| formula | symmetry | case | theory | remark | result |
|---|---|---|---|---|---|
| polar o-Hf$_{0.5}$Zr$_{0.5}$O$_2$ with 3.12% of the cations replaced by Ca and 1.56% of the O sites left vacant as compensation | - | (111) film at -1% biaxial strain, one quasi-random Zr16Hf15CaO63 cell, uniform polarization reversal through the tetragonal structure | LDA | not checked against measurements | transition-state energy for polarization switching, relative to the initial polar state 48.4 meV per formula unit; energy of the switched state relative to the initial state, with the dopant sites unchanged 19.9 meV per formula unit; P$_{sp}$ (half the switching charge along c) 53.0 μC/cm2 |
| H$_2$S adsorbed on bare Ti-terminated TiN(111) | - | coverage 1.08 per nm², intact | RPBE | the same calculation in r2SCAN+rVV10 missed its lab check; the slab's magnetism is unchecked; at best metastable, as a reacted form is lower in r2SCAN+rVV10 | adsorption energy (negative if bound) -0.85 eV |
| HfO2 | Pca21 | N on O's site next to a vacancy of O, charge 0, spin 1/2, on the O site with 3 Hf at a mean 2.10 Å and the O site with 4 Hf at a mean 2.18 Å, about C1 symmetry, nucleus: O with 4 Hf at 2.13 to 2.29 Å, 2.13 Å from the atom with the most spin | r2SCAN on HSE06 geometries | the electron may be partly the host's own; in a test radical the isotropic part was over 25% off the all-electron value | isotropic hyperfine interaction with the oxygen-17 nucleus -15.2 MHz; A$_{dip}$(¹⁷O) (A∥ = A$_{iso}$ + 2A_dip) -2.23 MHz |
| single Ga_Ru defect on a site 0.8 Å under the stepped (10$\bar{1}$5) surface of Ru | - | - | r2SCAN+rVV10 on rescaled rev-vdW-DF2 geometries | the same calculation in rev-vdW-DF2 missed its lab check on pure metals | E$_{form}$(Ga_Ru) with respect to GaH$_3$(g) − 3/2 H$_2$(g) and solid Ru -2.99 eV; solute segregation energy (zero at the corresponding site 3.9 Å deep, negative where this site is more stable) -1.24 eV |
| uncovered Co(0001) surface | - | etch step HF(g) → F (on 3 Co) + H (on 3 Co) (HF breaking its H-F bond), 0.84 nm² cell | transition-state theory on r2SCAN+rVV10 | not checked against measurements | log10 of the gas-surface reaction rate per open site in s⁻¹ at 1 Torr and 25 °C, gas phase as the initial state 0.9; log10 of the gas-surface reaction rate per open site in s⁻¹ at 1 Torr and 250 °C, gas phase as the initial state 2.1; log10 of the gas-surface reaction rate per open site in s⁻¹ at 1 Torr and 600 °C, gas phase as the initial state 2.8; log10 k (k in s⁻¹) at 25 °C, starting from the adsorbed state 5.8; log10 k (k in s⁻¹) at 250 °C, starting from the adsorbed state 8.4 |
| alpha-quartz SiO2 | P3221 | Ge on Si's site next to interstitial H, charge -1, atom: O with 1 H at 0.98 Å and 1 Si at 1.59 Å, 1.0 Å from the defect | PBEsol ΔSCF on r2SCAN geometries | such values missed their lab check | O 1s XPS chemical shift relative to the defect-free host -1.71 eV |
| elementary step CH$_2$CC* + * → CHCC* + H* on CoSi$_2$(111) with Si termination | - | - | optB88-vdW//rev-vdW-DF2 | the same calculation in rev-vdW-DF2 missed its lab check | reaction barrier measured from the adsorbed reactant 1.16 eV |
| amorphous In-Ga-Zn-O (In:Ga:Zn = 2:1:1) | - | In atom (bonded to 5 O; 3.46 Å from the defect) at interstitial H (charge -1; as H on metal; nearest metals Ga at 1.5 Å, In at 2.3 Å, In at 2.9 Å, In at 3.1 Å and In at 3.3 Å) | r²SCAN | not checked against measurements; a learned potential made the glass; usually not the lowest form at this charge; includes a lasting rearrangement of the glass; without the cell's charged background, about 0.2 eV higher per unit of positive charge; with the core hole its sign may differ | initial-state contribution to the In 1s binding energy shift from the average over In atoms in the defect-free film -0.13 eV; In 1s BE shift (initial state only, same atom, defective minus pristine) 0.29 eV |